Simulation summary

1. YAl3N4 in Cm, vanadium-for-Al substitution, chemically ordered alloy, 2a site, 4 N neighbors, mean bond length 1.95 Å: r2SCAN with HSE06 band edges (remark: less sure for a partly filled d or f shell; the host's gap may be too narrow; this method missed its lab check) (+1/+2) CTL above the VBM 1.63 eV, (+1/+2) CTL below the CBM 2.08 eV, (0/+1) CTL above the VBM 2.16 eV, (0/+1) CTL below the CBM 1.55 eV
2. an extra Ag atom in amorphous InGaZnO4, mean over cells' lowest sites: DD-PBE0 on r2SCAN geometries (remark: not checked against measurements; a learned potential made the glass) (+1/+2) CTL above the VBM 1.33 eV